Task: estimate the r2SCAN and r2SCAN+rVV10 result for InYBa2Te5 (Cmc2_1).
Answer: highest polar longitudinal frequency 202 cm-1

Task: estimate the r2SCAN result for Zn4Si2O7(OH)2·H2O (Imm2).
Answer: highest polar longitudinal frequency 3727 cm-1

Task: estimate the r2SCAN and r2SCAN+rVV10 result for C8H16Au2N8Zn (C2/m).
Answer: highest polar longitudinal frequency 3515 cm-1

Task: estimate the r2SCAN and r2SCAN+rVV10 result for NbCuK2Se4 (Fddd).
Answer: highest polar longitudinal frequency 342 cm-1

Task: estimate the r2SCAN result for GaPO3Se (P1).
Answer: highest polar longitudinal frequency 1140 cm-1

Task: estimate the r2SCAN result for Al2CaSb2O7 (R32).
Answer: highest polar longitudinal frequency 992 cm-1

Q: What does r2SCAN and r2SCAN+rVV10 give for C10H16CdN2O4S4 (P-1)?
A: The highest polar longitudinal frequency is 3139 cm-1.

Q: What does r2SCAN give for Sn2MgO3 (Pnma)?
A: The highest polar longitudinal frequency is 585 cm-1.

Task: estimate the r2SCAN result for zeta-Nb2O5.
Answer: highest polar longitudinal frequency 973 cm-1

Task: estimate the r2SCAN result for Rb4B9S9 (P-1).
Answer: highest polar longitudinal frequency 1018 cm-1

Task: estimate the r2SCAN and r2SCAN+rVV10 result for TaAu3Te4 (P-43m).
Answer: highest polar longitudinal frequency 191 cm-1

Task: estimate the r2SCAN result for monoclinic LiYO2 (P21/c).
Answer: highest polar longitudinal frequency 713 cm-1

Task: estimate the r2SCAN result for MgCu2GeSe4 (I-42m).
Answer: highest polar longitudinal frequency 303 cm-1

Task: estimate the r2SCAN+U and HSE06 result for V3CaO5 (P2_1/m).
Answer: highest polar longitudinal frequency 753 cm-1

Q: What does r2SCAN give for V2TiBaO8 (C2/m)?
A: The highest polar longitudinal frequency is 987 cm-1.

Q: What does r2SCAN and r2SCAN+rVV10 give for Sc2TeSe2 (Immm)?
A: The highest polar longitudinal frequency is 312 cm-1.

Q: What does r2SCAN give for ZrHf2GeO8 (I-42m)?
A: The highest polar longitudinal frequency is 795 cm-1.

Q: What does r2SCAN+U and HSE06 give for NiHo2B4O10 (P2_1/c)?
A: The highest polar longitudinal frequency is 1327 cm-1.

Task: estimate the r2SCAN and r2SCAN+rVV10 result for MgH2P2O6·4H2O (P-1).
Answer: highest polar longitudinal frequency 3680 cm-1

Task: estimate the PBEsol+U result for RhZnY2O6 (P2_1/c).
Answer: highest polar longitudinal frequency 636 cm-1

Q: What does r2SCAN and r2SCAN+rVV10 give for C6H12Cl2GeSe2 (Cmc21)?
A: The highest polar longitudinal frequency is 3107 cm-1.

Task: estimate the r2SCAN+rVV10 and PBEsol+U result for TcBr3 (Pmmn).
Answer: highest polar longitudinal frequency 274 cm-1

Q: What does r2SCAN give for La2O4 (C2/m)?
A: The highest polar longitudinal frequency is 537 cm-1.

Task: estimate the r2SCAN result for Pd2BaS4 (P2_1/m).
Answer: highest polar longitudinal frequency 476 cm-1